DFT results

Sc4Tl3InSe8 [R-3m, No. 166]
functional: GGA-PBEsol
elastic constant C44: 32.76 GPa
highest zone-centre vibration of the computed cell: 265.7 cm⁻¹
energy of mixing from ScInSe2 and ScTlSe2 in the R-3m structure: 0.753 meV/atom
Poisson's ratio (Hill average): 0.256
longitudinal speed of sound in a polycrystal: 3.689 km/s
transverse speed of sound in a polycrystal: 2.113 km/s

IrCoGeO6 [P-31m]
functional: MACE-MPA-0 (machine-learned potential)
elastic constant C44: 34.47 GPa
highest zone-centre vibration of the computed cell: 602.9 cm⁻¹
Poisson's ratio (Hill average): 0.408
longitudinal speed of sound in a polycrystal: 4.309 km/s
transverse speed of sound in a polycrystal: 1.696 km/s
elastic Debye temperature: 265.4 K

Ti6GaN [R-3, No. 148]
functional: PET-MAD-S 1.6 (machine-learned potential)
elastic constant C44: 40.17 GPa
Poisson's ratio (Hill average): 0.338
longitudinal speed of sound in a polycrystal: 5.992 km/s
transverse speed of sound in a polycrystal: 2.963 km/s
elastic Debye temperature: 398.8 K

Ga2GeSe [I-42d]
functional: PET-OMAD-S (machine-learned potential)
elastic constant C44: 35.58 GPa
Poisson's ratio (Hill average): 0.283
longitudinal speed of sound in a polycrystal: 4.221 km/s
transverse speed of sound in a polycrystal: 2.322 km/s
elastic Debye temperature: 268.8 K

YAgS2 [P3m1, No. 156]
functional: PET-OMat-S (machine-learned potential)
elastic constant C44: 6.78 GPa
Poisson's ratio (Hill average): 0.377
longitudinal speed of sound in a polycrystal: 4.213 km/s
transverse speed of sound in a polycrystal: 1.873 km/s
elastic Debye temperature: 219.7 K

TiNb2N3 [P-6m2, No. 187]
functional: SevenNet-0 (machine-learned potential)
elastic constant C44: 114.6 GPa
Poisson's ratio (Hill average): 0.314
longitudinal speed of sound in a polycrystal: 8.519 km/s
transverse speed of sound in a polycrystal: 4.438 km/s
elastic Debye temperature: 669.5 K

V3Cr3Ge2 [R32, No. 155]
functional: PET-OMat-S (machine-learned potential)
elastic constant C44: 106.7 GPa
Poisson's ratio (Hill average): 0.276
longitudinal speed of sound in a polycrystal: 6.816 km/s
transverse speed of sound in a polycrystal: 3.794 km/s
elastic Debye temperature: 539.3 K

Li2BeGeSe4 [I-4, No. 82]
functional: r²SCAN
elastic constant C44: 33.01 GPa
highest zone-centre vibration of the computed cell: 480.7 cm⁻¹
Poisson's ratio (Hill average): 0.287
longitudinal speed of sound in a polycrystal: 4.232 km/s
transverse speed of sound in a polycrystal: 2.313 km/s
elastic Debye temperature: 275.3 K

Ti6ZnTe2 [P-62m, No. 189]
functional: PET-MAD-S 1.6 (machine-learned potential)
elastic constant C44: 56.32 GPa
Poisson's ratio (Hill average): 0.307
longitudinal speed of sound in a polycrystal: 5.479 km/s
transverse speed of sound in a polycrystal: 2.888 km/s
elastic Debye temperature: 367.4 K

LaPd4In2 [I4/mmm]
functional: PET-OMat-S (machine-learned potential)
elastic constant C44: 26.15 GPa
Poisson's ratio (Hill average): 0.365
longitudinal speed of sound in a polycrystal: 3.838 km/s
transverse speed of sound in a polycrystal: 1.771 km/s
elastic Debye temperature: 219.7 K

ilmenite lithium niobate
functional: GGA-PBEsol
elastic constant C44: 21.67 GPa
Poisson's ratio (Hill average): 0.304
longitudinal speed of sound in a polycrystal: 5.643 km/s
transverse speed of sound in a polycrystal: 2.993 km/s
elastic Debye temperature: 447.5 K
expt.: LiNbO3 (R3c): Poisson's ratio = 0.25, longitudinal speed of sound = 6.57 km/s (acoustic velocity for backward Brillouin scattering), transverse speed of sound = 3.57 km/s, Debye temperature = 583 K (4 to 10 K, calorimetric, niobium-rich crystal, heat capacity)

CaCu2P2 [P4/nmm, No. 129]
functional: MACE-MPA-0 (machine-learned potential)
elastic constant C44: 17.56 GPa
Poisson's ratio (Hill average): 0.366
longitudinal speed of sound in a polycrystal: 4.982 km/s
transverse speed of sound in a polycrystal: 2.293 km/s
elastic Debye temperature: 304.4 K

CrCoNi2 [P4/mmm, No. 123]
functional: PET-OMat-S (machine-learned potential)
elastic constant C44: 149.5 GPa
Poisson's ratio (Hill average): 0.260
longitudinal speed of sound in a polycrystal: 6.264 km/s
transverse speed of sound in a polycrystal: 3.566 km/s
elastic Debye temperature: 531.9 K

SrAuZn3 [I4mm, No. 107]
functional: PET-OMat-S (machine-learned potential)
elastic constant C44: 20.52 GPa
Poisson's ratio (Hill average): 0.362
longitudinal speed of sound in a polycrystal: 3.213 km/s
transverse speed of sound in a polycrystal: 1.492 km/s
elastic Debye temperature: 180.1 K

FrK2Ag3Bi2 [R-3m, No. 166]
functional: GGA-PBEsol
elastic constant C44: 14.98 GPa
highest zone-centre vibration of the computed cell: 177.8 cm⁻¹
Poisson's ratio (Hill average): 0.259
longitudinal speed of sound in a polycrystal: 2.300 km/s
transverse speed of sound in a polycrystal: 1.312 km/s
elastic Debye temperature: 135.4 K

MnGa3 [P42/mnm, No. 136]
functional: r²SCAN
elastic constant C44: 88.18 GPa
largest spin moment on one atom: 1.185 μB
Poisson's ratio (Hill average): 0.235
longitudinal speed of sound in a polycrystal: 5.430 km/s
transverse speed of sound in a polycrystal: 3.196 km/s
elastic Debye temperature: 417.0 K

Hf3NbN4 [R-3m]
functional: PET-OMat-S (machine-learned potential)
elastic constant C44: 178.2 GPa
Poisson's ratio (Hill average): 0.283
longitudinal speed of sound in a polycrystal: 5.942 km/s
transverse speed of sound in a polycrystal: 3.268 km/s
elastic Debye temperature: 480.5 K

Ca2ScCu9 [C2/m, No. 12]
functional: MACE-MPA-0 (machine-learned potential)
elastic constant C44: 26.28 GPa
Poisson's ratio (Hill average): 0.338
longitudinal speed of sound in a polycrystal: 4.393 km/s
transverse speed of sound in a polycrystal: 2.175 km/s
elastic Debye temperature: 289.1 K

titanium orthosilicate (TiSiO4) [P-421m, No. 113]
functional: SevenNet-0 (machine-learned potential)
elastic constant C44: 131.6 GPa
Poisson's ratio (Hill average): 0.269
longitudinal speed of sound in a polycrystal: 10.06 km/s
transverse speed of sound in a polycrystal: 5.657 km/s
elastic Debye temperature: 890.6 K

Y2SbTe [R-3m]
functional: PET-OMat-S (machine-learned potential)
elastic constant C44: 46.48 GPa
Poisson's ratio (Hill average): 0.293
longitudinal speed of sound in a polycrystal: 4.092 km/s
transverse speed of sound in a polycrystal: 2.213 km/s
elastic Debye temperature: 237.3 K

Fe4CoPt2Ni [P4mm, No. 99]
functional: MACE-MPA-0 (machine-learned potential)
elastic constant C44: 111.1 GPa
Poisson's ratio (Hill average): 0.325
longitudinal speed of sound in a polycrystal: 5.035 km/s
transverse speed of sound in a polycrystal: 2.562 km/s
elastic Debye temperature: 364.3 K

Co2AuSn4 [R-3m, No. 166]
functional: MACE-MPA-0 (machine-learned potential)
elastic constant C44: 41.82 GPa
Poisson's ratio (Hill average): 0.317
longitudinal speed of sound in a polycrystal: 4.036 km/s
transverse speed of sound in a polycrystal: 2.089 km/s
elastic Debye temperature: 257.2 K

CaMgIn [P-62m]
functional: PET-OMAD-S (machine-learned potential)
elastic constant C44: 32.05 GPa
Poisson's ratio (Hill average): 0.302
longitudinal speed of sound in a polycrystal: 3.925 km/s
transverse speed of sound in a polycrystal: 2.091 km/s
elastic Debye temperature: 233.0 K

Pd3Cu2 [I4/mmm, No. 139]
functional: EAM (force field)
elastic constant C44: 72.90 GPa
Poisson's ratio (Hill average): 0.371
longitudinal speed of sound in a polycrystal: 4.492 km/s
transverse speed of sound in a polycrystal: 2.034 km/s
elastic Debye temperature: 285.2 K

CaPdZnGa [R3m, No. 160]
functional: SevenNet-0 (machine-learned potential)
elastic constant C44: 12.87 GPa
Poisson's ratio (Hill average): 0.362
longitudinal speed of sound in a polycrystal: 3.782 km/s
transverse speed of sound in a polycrystal: 1.760 km/s
elastic Debye temperature: 214.4 K

TaW3GeSi7 [P4mm, No. 99]
functional: SevenNet-l3i5 (machine-learned potential)
elastic constant C44: 106.3 GPa
Poisson's ratio (Hill average): 0.310

YSc2Al6 [P6/mmm, No. 191]
functional: PET-OMat-S (machine-learned potential)
elastic constant C44: 69.61 GPa
Poisson's ratio (Hill average): 0.187
longitudinal speed of sound in a polycrystal: 7.020 km/s
transverse speed of sound in a polycrystal: 4.357 km/s
elastic Debye temperature: 533.6 K

MgAsSe3 [R-3, No. 148]
functional: PET-OMAD-S+D3(BJ) (machine-learned potential)
elastic constant C44: 16.56 GPa
highest zone-centre vibration of the computed cell: 300.8 cm⁻¹
Poisson's ratio (Hill average): 0.230

KNaPH [P3m1, No. 156]
functional: r²SCAN
elastic constant C44: 4.78 GPa
Poisson's ratio (Hill average): 0.284
longitudinal speed of sound in a polycrystal: 4.355 km/s
transverse speed of sound in a polycrystal: 2.392 km/s
elastic Debye temperature: 279.5 K

HfNb3Mo2N6 [P3m1]
functional: PET-OMAD-S (machine-learned potential)
elastic constant C44: 166.2 GPa
Poisson's ratio (Hill average): 0.283

rubidium hexachlorozirconate (Rb2ZrCl6) [I4/m, No. 87]
functional: HSE
elastic constant C44: 1.83 GPa
Poisson's ratio (Hill average): 0.331
longitudinal speed of sound in a polycrystal: 2.027 km/s
transverse speed of sound in a polycrystal: 1.020 km/s
elastic Debye temperature: 107.8 K

Ti4V2C3N3 [P3m1]
functional: PET-MAD-S 1.6 (machine-learned potential)
elastic constant C44: 192.4 GPa
Poisson's ratio (Hill average): 0.225